First-principles data

When HgCdTe2 (space group Pmn21) is calculated with r2SCAN with spin–orbit coupling (remark: The undoped crystal's own electrons and holes change the coefficient by 10 μV/K or more up to 10¹⁸ per cm³ at 300 K, up to 10¹⁹ at 600 K and up to 10²⁰ at 900 K, and the second set's often at heavier doping and lower temperature too. Those values, of which some even have their sign reversed, hang on the gap, and on giving electrons and holes the same relaxation time. r2SCAN usually makes a gap too narrow. HSE06 gives these bands a gap of 0.45 eV), the a-axis Seebeck coefficient α$_{a}$ (undoped, T = 300 K) is -167 μV/K, the a-axis Seebeck coefficient α$_{a}$ (undoped, T = 600 K) is -112 μV/K, the a-axis Seebeck coefficient α$_{a}$ (undoped, T = 900 K) is -95 μV/K, the undoped thermopower at 300 K with ∇T along b is -175 μV/K, the undoped thermopower at 600 K with ∇T along b is -114 μV/K and the undoped thermopower at 900 K with ∇T along b is -97 μV/K. When electrons in AsIn$_{3}$Se$_{4}$Zn (space group P1) is calculated with HSE06 with spin–orbit coupling, the peak τ-scaled power factor σS²/τ at 300 K is 1.4 ×10¹⁰ W/(m K² s), the peak τ-scaled power factor σS²/τ at 600 K is 3.9 ×10¹⁰ W/(m K² s) and the peak τ-scaled power factor σS²/τ at 900 K is 6.9 ×10¹⁰ W/(m K² s). We ran HSE06 with spin–orbit coupling on holes in NaCdSb (space group Pnma) and found that its (S²σ/τ)_max at T = 300 K subject to abs(S) ≥ 100 μV/K is 4.3 ×10¹⁰ W/(m K² s). We ran r2SCAN and r2SCAN+rVV10 on tungsten ditelluride (WTe$_{2}$) (space group P$\bar{6}$m2) (remark: signs depend on the cell's orientation) and found that its ionic Pockels tensor component r$_{22}$^ion is -0.03 pm/V. We ran r2SCAN+rVV10 on silicon monoselenide (SiSe) (space group Cmc2$_{1}$) (T = 600 K) and found that its median MFP of heat-carrying phonons is 10 nm, its v$_{median}$ of heat-carrying phonons is 3.0 km s⁻¹ and its median phonon scattering time for heat-carrying modes is 3.6 ps. When electrons in SnSr$_{2}$ (space group Pnma) is calculated with HSE06 with spin–orbit coupling, the S (600 K, doping 1e+18 cm⁻³) is -469 μV/K, the S (600 K, doping 1e+19 cm⁻³) is -291 μV/K, the S (600 K, doping 1e+20 cm⁻³) is -159 μV/K and the S (600 K, doping 1e+21 cm⁻³) is -71 μV/K. When AlC$_{2}$Ta$_{3}$ MAX phase (T = 600 K) is calculated with r2SCAN, the median MFP of heat-carrying phonons is 43 nm, the v$_{median}$ of heat-carrying phonons is 2.3 km s⁻¹ and the median phonon scattering time for heat-carrying modes is 20 ps. We ran r2SCAN+rVV10 and r2SCAN on Mg2Ga2Te2S3 (space group P-3m1) and found that its average LO phonon energy is 33 meV. We ran r2SCAN and r2SCAN+rVV10 on CaBiS2F (space group P4/nmm) and found that its ε$_{∞}$ is 11.1, its lattice contribution to the static dielectric constant is 112, its refractive index is 3.33, its birefringence is 1.497, its R (below E$_{g}$) is 0.290 and its electronic contribution to the polarizability is 19.5 Å³ per formula unit. We ran HSE06 on MnNbO$_{3}$ (space group P$\bar{1}$) and found that its ε$_{∞}$ is 5.58, its refractive index is 2.36, its birefringence is 0.412, its R (below E$_{g}$) is 0.164 and its electronic contribution to the polarizability is 8.48 Å³ per formula unit. When BaMgO$_{2}$ (space group Cmcm) (T = 600 K) is calculated with r2SCAN, the ω at 50% κ$_{ph}$ accumulation (100 nm grains) is 113 cm-1 and the ω at 90% κ$_{ph}$ accumulation (100 nm grains) is 419 cm-1. We ran HSE06 with spin–orbit coupling on holes in CuSSe$_{2}$SnY (space group Cmcm) and found that its (S²σ/τ)_max at T = 300 K subject to abs(S) ≥ 100 μV/K is 15 ×10¹⁰ W/(m K² s). When BFeTa (space group P$\bar{6}$2m) is calculated with r2SCAN, the S$_{11}$ + S$_{12}$ at 0 K is 2.20 1/TPa, the S$_{13}$ at 0 K is -0.84 1/TPa and the S$_{33}$ at 0 K is 2.84 1/TPa. When Ho$_{2}$O$_{14}$S$_{2}$Te$_{2}$Zn (space group P$\bar{1}$) is calculated with r2SCAN (remark: 4f levels left out), the calculated minimum direct band gap is 4.82 eV, the calculated E$_{gap}$ with SO coupling is 4.54 eV and the calculated E$_{g}$^dir (with SOC) is 4.78 eV. When Ba2GaSbO6 (space group Fm-3m) (at 600 K) is calculated with r2SCAN, the median MFP of heat-carrying phonons is 8.6 nm, the v$_{median}$ of heat-carrying phonons is 3.3 km s⁻¹ and the median phonon scattering time for heat-carrying modes is 3.3 ps. When Cs$_{2}$S$_{3}$Si (space group C2/m) is calculated with r2SCAN+rVV10, the square root of the per-axis mean-square displacement (MSD) of Cs at 298 K is 0.168 Å, the square root of the per-axis mean-square displacement (MSD) of Si at 298 K is 0.129 Å and the square root of the per-axis mean-square displacement (MSD) of S at 298 K is 0.159 Å.